Computed values

When B_i in AlSc [Pm-3m] (p(B2H6) = p(H2) = 1 bar, assuming no compound formation) is calculated with r2SCAN+rVV10 on rescaled r2SCAN geometries (remark: not checked against measurements), the log₁₀ solubility of B (B/host atomic ratio) at 100 °C is -5.9. We ran r2SCAN+rVV10 on rescaled r2SCAN geometries on B_i in tantalum (Ta) [Im-3m] (p(B2H6) = p(H2) = 1 bar, assuming no compound formation) (remark: the same calculation in r2SCAN missed its lab check on heats of solution; beyond the dilute limit, so only a formal value) and found that its log₁₀ solubility of B (B/host atomic ratio) at 100 °C is 8.4, its log₁₀ solubility of B (B/host atomic ratio) at 400 °C is 7.1 and its log₁₀ solubility of B (B/host atomic ratio) at 800 °C is 6.6. When B_i in divanadium nitride (V2N) [P-31m] (p(B2H6) = p(H2) = 1 bar, assuming no compound formation) is calculated with r2SCAN+rVV10 on rescaled r2SCAN geometries (remark: not checked against measurements; the lowest interstitial has a host atom off its site, which may take a high barrier to reach; in the undisturbed crystal it would dissolve less, bind to vacancies more strongly and perhaps move faster; beyond the dilute limit, so only a formal value), the log₁₀ solubility of B (B/host atomic ratio) at 100 °C is -1.7, the log₁₀ solubility of B (B/host atomic ratio) at 400 °C is 1.1 and the log₁₀ solubility of B (B/host atomic ratio) at 800 °C is 2.5.